First-principles data

[ωB97M-V/SMD//B3LYP-D4] the first intermediate in the aqueous cleavage of the Si-N bond of Si(OH)2-NH in the ring Si(OH)2NH(SiH2NH)3 (a cluster model of silicon nitride) by HF2⁻, 3 further explicit waters, etchant at 1 mol/L, associative path; at this point: adduct: Wiberg bond order between the central Si and the leaving N = 0.74, IAO charge on the central Si atom = 1.80 e, leaving N atom charge (IAO) = -1.18 e, Wiberg bond index (WBI) for the new Si-F bond = 0.38
[HSE06 on r²SCAN geometries] a-InGaZnO4 (cooling rate 270 K/ps), O atom (bonded to 2 Ga and 1 Zn; 2.67 Å from the defect) at an O vacancy holding one H (charge -1; as H on metal; the missing O was bonded to 1 In, 1 Ga and 2 Zn; nearest metals Ga at 1.9 Å, In at 2.2 Å, Zn at 2.2 Å, Zn at 2.7 Å and Zn at 3.6 Å) (remark: such values missed their lab check; a learned potential made the glass; it may ionize in a larger cell; metals trap two of the electrons, and in HSE06 such forms are almost never as stable as charge +1): ¹⁷O quadrupole coupling constant (C_Q) = 4.92 MHz
[HSE06 ΔSCF on r²SCAN+rVV10 geometries] SiO2 (amorphous, 4.1 surface OH per nm²), N atom (in a molecule with no bond to the surface; bonded to 2 N; accepting an H bond from O) of intact adsorbed benzotriazole, coverage 0.69 per nm² (remark: its lab check passed, but had no case like this; one small patch, and a learned potential made the glass; the surface is metastable, as it has a lower form): N 1s binding energy (referenced to the vacuum level of the adsorbate-free surface, calibrated to one measured line) = 406.49 eV
[a collision-limit estimate on PBE0-D3(BJ)] gas-phase reaction Si(NMe2)3(NSi2H6) → Si(NMe2)3 + NSi2H6, NSi2H6: disilylamido (remark: not checked against measurements): upper-bound log10 k(p→∞) at 200 °C, with k in s⁻¹ = -31.6, upper-bound log10 k(p→∞) at 300 °C, with k in s⁻¹ = -22.4, upper-bound log10 k(p→∞) at 400 °C, with k in s⁻¹ = -16.0
[optB88-vdW//rev-vdW-DF2] HCl adsorbed on the Rh(111) surface precovered with 6.0 × 10^14 I atoms/cm², 1.01 nm² cell (remark: the same calculation in rev-vdW-DF2 missed its lab check on clean surfaces): adsorption energy (negative values indicate binding) = -0.45 eV
[HSE06-D3(BJ) on r²SCAN+rVV10 geometries] H2/h-BN (single molecule, free-standing monolayer, vacancy of one N and its three neighbours, 6 rim atoms replaced by O) (remark: r2SCAN+rVV10 missed its lab check on the few such cases measured): E_ads (physisorption, negative = bound) = -0.078 eV
[r²SCAN with semicore states] a-InGaZnO (In:Ga:Zn = 2:2:1), O atom (bonded to 1 In and 2 Ga at 1.85 to 2.09 Å), defect-free, quenched sample 6 (remark: such values missed their lab check; a learned potential made the glass): ¹⁷O quadrupole coupling constant (C_Q) = 5.21 MHz
[rev-vdW-DF2] β-Si3N4(0001) surface terminated with 6.0 NH2 and 6.0 NH per nm², band of the antisymmetric N-C stretch of CH3 bonded to N (mixed with the rock of CH3 bonded to N; one mode per cell) at the reacting site after the step N-H* + HfCp(NMe2)3 → N-Hf(C5H5)(NMe2)2* + HNMe2, 1.5 nm² cell (remark: the product may have lower forms): average length of the bonds undergoing the stretching vibration = 1.454 Å